Simulation summary

At the r²SCAN+rVV10//rev-vdW-DF2 level, CH3CH2O adsorbed on Ru(0001) precovered with 3.1 Me-amd per nm² (1.59 nm² cell, Me-amd: N,N'-dimethylacetamidinate) (remark: the same calculation in rev-vdW-DF2 missed its lab check on clean surfaces; the clean surface's cell may differ in width) shows an adsorption energy penalty vs. the clean surface (positive = weaker binding) of 0.89 eV.
According to optB88-vdW//rev-vdW-DF2, N2H4 adsorbed on Ir(111) precovered with 1.9 (EtCp) per nm² (1.61 nm² cell) (remark: the same calculation in rev-vdW-DF2 missed its lab check on clean surfaces; the clean surface's cell may differ in width) has an adsorption energy penalty vs. the clean surface (positive = weaker binding) of 0.31 eV.